Calculations on the (1-12) surface of BaSrLaBiO6 (P-1) (ending in 2 O over O, from the bulk band edges) with DFT-HSE06 yield an ionization potential of 6.56 eV. Calculations on As on Se's site in In2TeSe4 (I4/m) with r²SCAN+rVV10 with HSE06 band edges yield a trap level Et − Ev (0/-) of 0.69 eV and a trap depth Ec − Et (0/-) of 1.36 eV. With r²SCAN+rVV10 with HSE06 band edges, we obtain for As on Li's site in KLi2AsSe4 (I-42m) (remark: further charges may be stable) a trap level Et − Ev (2+/+) of 0.79 eV, a trap depth Ec − Et (2+/+) of 1.01 eV, a trap level Et − Ev (+/0) of 0.99 eV and a trap depth Ec − Et (+/0) of 0.80 eV. With r²SCAN+rVV10 with HSE06 band edges, we obtain for an interstitial H atom (H_{i}) in Sr4SbAsO (I4mm, #107) (at the chemical potential limit most favorable to the defect) a formation energy ΔEf with the Fermi level at the center of the bandgap of 1.15 eV. Calculations on a missing S atom (v_{S}) in ordered SnTe0.5S1.5 (C2/m, #12) (8j position, fractional coordinates 0.22, 0.25, 0.67, at the defect's most favourable allowed chemical potentials) with r²SCAN+rVV10 with HSE06 band edges (remark: further charges may be stable) yield a formation energy E_f of the defect with charge +2 for a Fermi level at the top of the valence band of -0.39 eV, a formation energy E_f of the defect with charge +1 for a Fermi level at the top of the valence band of 0.29 eV and a formation energy E_f of the defect with charge 0 for a Fermi level at the top of the valence band of 1.12 eV. With r²SCAN with HSE06 band edges, we obtain for Sb incorporated on the Sn sublattice (Sb_{Sn}) in SrSnSi3O9 (P-6c2, #188) a trap level Et − Ev (+/-) of 4.23 eV and a trap depth Ec − Et (+/-) of 1.50 eV. With DFT-r2SCAN, we obtain for the (110) surface of A15 Zr3Sn (Pm-3n) (ending in half a plane of Sn over Zr) a surface energy γ of 1.68 J/m². With DFT-r2SCAN, we obtain for the random-alloy phase of BaPtGe1.5Si1.5 (I4mm, #107) an energy of mixing of 3.2 meV/atom, an interaction parameter of mixing Ω_mix of 0.022 eV per shared site, a crystal density of 7.76 g/cm^3 and a unit-cell volume increase over the Vegard value of 0.0 %. With DFT-r2SCAN, we obtain for GdGaO3 (Pnma) a V/N of 11.2 Å³ per atom. Calculations on Si on B's site in γ-BiB3O6 (P21/c) (site 4e at 0.32 0.66 0.79) with r²SCAN with HSE06 band edges yield a trap level Et − Ev (+/0) of 3.92 eV and a trap depth Ec − Et (+/0) of 1.01 eV. With r²SCAN+U, we obtain for Mg3MnO2(BO3)2 (11-1) (C2/m, #12) (top layer O, then O and O) an offset of occupied surface levels above the VB edge of 0.57 eV, an E_CBM − ESS (lowest unoccupied surface state) of 0.25 eV and an isotropic surface stress f (tensile positive) of 0.8 N/m. Calculations on C15 ZrMo2 (100) (top layer Zr, then 2 Mo and, on the other side, top layer 2 Mo, then Zr) with DFT-r2SCAN yield a surface energy γ̄ (mean of top and bottom surfaces) of 2.91 J/m² and a mean tensile surface stress averaged over in-plane directions of 2.4 N/m.